First-principles data

According to DFT (r2SCAN), Cu2InAlSe2S2 (P1) has a conduction-band Fröhlich electron–phonon coupling constant of 0.264, an electron polaron binding energy Ep of 8.9 meV, a polaron-renormalized electron effective mass of 0.16 mₑ, a Fröhlich coupling constant α for holes of 0.668, a hole-polaron binding energy Eb of 23 meV and an effective LO phonon energy ħω_LO of 33 meV. According to DFT (r2SCAN), YPS (Pnma) has an ε(0) of 18.